DFT results

When the (11-20) surface of ScRuSi (P-62m) (ending in 2 Ru over 3 Si) is calculated with r²SCAN, the work function Φ is 4.53 eV.
We ran r²SCAN on the Y₅Tl₃(0001) surface (No. 193) (terminated by Y₃Tl₃ over 2 Y) and found that its work function Φ is 3.71 eV.
We ran r²SCAN on the (111) surface of Ru2MnAl (Fm-3m) (ending in Ru over Al) and found that its work function Φ is 4.17 eV.
When the MgIrPdSn(111) surface (No. 216) (terminated by Mg over Ir) is calculated with r²SCAN, the work function Φ is 3.36 eV.